DFT results

- Ir(CH3C(O)CHC(CH2)O) adsorbate on the Ir(100) slab: r2SCAN+rVV10//rev-vdW-DF2 (remark: the same calculation in rev-vdW-DF2 missed its lab check) formation energy w.r.t. Ir(s) + CH4(g) + H2O(g) + H2(g) 4.79 eV
- CHOH on Rh(111) + 2.5 Me-amd/nm² precoverage, 1.57 nm² cell, Me-amd: N,N'-dimethylacetamidinate: RPBE//rev-vdW-DF2 (remark: the same calculation in rev-vdW-DF2 missed its lab check on clean surfaces) ΔEf (vs. CH4(g), H2O(g), H2(g)) 1.99 eV